Simulation summary

Formula; Case; Theory; Remark; Result
amorphous In-Ga-Zn oxide (In:Ga:Zn = 4:2:3); "In atom (bonded to 5 O; 2.88 Å from the defect) at an O vacancy holding one H (charge -1; as H on metal; the missing O was bonded to 1 In, 1 Ga and 1 Zn; nearest metals Ga at 1.4 Å, In at 1.8 Å, Zn at 2.2 Å, In at 3.2 Å and Zn at 3.3 Å)"; DFT (r2SCAN); "such values missed their lab check, which had only other elements; a learned potential made the glass; it may ionize in a larger cell; metals trap two of the electrons, and in HSE06 such forms are almost never as stable as charge +1"; "¹¹⁵In nuclear quadrupole coupling constant (C_Q) -113 MHz; asymmetry parameter of the nuclear quadrupole interaction 0.78"
InGaZnO4 (amorphous, low density, 5.53 g/cm³); "In atom (bonded to 6 O; 3.91 Å from the defect) at interstitial H (charge -1; as a hydroxyl; nearest metals Zn at 2.4 Å, Ga at 2.5 Å, In at 2.5 Å, In at 2.8 Å and Ga at 3.2 Å)"; HSE06 on r²SCAN geometries; "such values missed their lab check, which had only other elements; a learned potential made the glass; metals trap two of the electrons, and in HSE06 such forms are almost never as stable as charge +1; includes a lasting rearrangement of the glass"; ¹¹⁵In nuclear quadrupole coupling constant (C_Q) -216 MHz
amorphous In-Ga-Zn-O (In:Ga:Zn = 10:1:1); In atom (bonded to 5 O at 2.08 to 2.33 Å), sample 1, generated by quenching, no defect introduced; LAK on r²SCAN geometries; "such values missed their lab check, which had only other elements; a learned potential made the glass"; ¹¹⁵In nuclear quadrupole coupling constant (C_Q) 345 MHz